Simulation summary

Compound & Symmetry & Case & Method & Remark & Result \\
\hline
Zr3Cu4Si6 & I4/mmm & r2SCAN structure & LAK + Boltzmann transport with a constant relaxation time & the same calculation in r2SCAN missed its lab check on Hall coefficients for a constant mean free path; so anisotropic that a polycrystal's value can lie far from the mean & low-field ordinary Hall constant at 295 K for a field applied along the a direction (positive if hole-like) 8.59 ×10⁻¹⁰ m³/C; RH (ordinary, B → 0, B ∥ c, T = 295 K, negative if electron-like) 2.01 ×10⁻¹⁰ m³/C; directionally averaged low-field Hall coefficient R0 at T = 295 K 6.39 ×10⁻¹⁰ m³/C \\
SiOCH model surface of methylated a-SiO₂ (2.8 Si-CH₃/nm², 1.4 OH/nm²) & - & inhibitor layer of (tert-butyl)(dimethylamino)dimethylsilane (bound by SiMe2(tBu)(NMe2) + H* → SiC6H15* + C2H7N), 1.45 nm² periodic slab model & HSE06-D3(BJ)//r²SCAN+rVV10 & r2SCAN+rVV10 missed its lab check on layers' densities and losses; one more molecule would fit; one patch of a glass that a learned potential made; the slab may have a lower form & reaction energy per added molecule from 0 to 0.7 per nm² -1.20 eV; reaction energy per added molecule from 0.7 to 1.4 per nm² -0.41 eV \\
2H-MoTe₂:P (P63/mmc, [P] = 5.4×10²⁰ cm⁻³, 2.08% of Te sites) & - & layered bulk, periodic dopants (q = 0), undoped r2SCAN+rVV10 cell, w/o SOC & TASK on r²SCAN+rVV10 geometries & not checked against measurements & calculated undoped host band gap 1.085 eV \\
B at the Σ = 9 (221)[11̄0] symmetric tilt grain boundary in fcc Ir & - & solute coverage 1.13 atoms/nm² & RPBE & the same calculation in r2SCAN missed its lab check & ΔE_seg of the lowest-energy segregation site vs. the most stable bulk Ir site (negative = favourable) -1.55 eV \\